First-principles data

A 2D slab of CIY in No. 12 (2 monolayers) was studied in vdW-DF-cx, where its density of states within about 0.2 eV of the Fermi energy equals 0.279 states/eV per atom. Cs2MnH3F3 in Fmm2 was studied in DFT (PBEsol), where its ΔH_f equals -1.47 eV per atom. Within DFT-LDA, In2SeS in P-3m1 (remark: doubtful: the gap is so narrow that the bands may be inverted) is found to have an electron effective mass m* of 0.07 mₑ. A substitutional N impurity at the C site (N_C) (4-fold site) in rhombohedral aluminum carbide ((0001)-oriented, in-plane biaxial strain of -1.5%, 1 of 12 sites doped) was studied in PBE0, where its calculated HOMO-LUMO energy gap ΔE_HL equals 0.000 eV. Within DFT (PBE), a 2D slab of cadmium magnesium chloride (CdMgCl4) is found to have an electron affinity (EA) of 3.79 eV. A substitutional Nb impurity at the Ti site (Nb_Ti) in TiO2 (titanium dioxide) in No. 62 (1/8 substitution) was studied in LAK (remark: doubtful: the moment doesn't fit the electron count, so bands are partly filled on this k-mesh), where its calculated widest DOS gap near the Fermi level E_F equals 3.208 eV and its calculated HOMO-LUMO energy gap ΔE_HL equals 0.000 eV. In experiments on undoped TiO2 (anatase, I41/amd), the band gap is 3.2 eV. Within DFT (PBE), intermetallic AuCuSn2(11-20) in No. 164 (4.2 Å thick layer) is found to have a work function Φ of 4.33 eV. Within DFT (PBE), SSe2Sn3(10-10) in No. 164 (3.6 Å thick layer) (remark: doubtful: it includes the strain energy of another functional's geometry) is found to have a surface formation energy of 0.38 J m-2.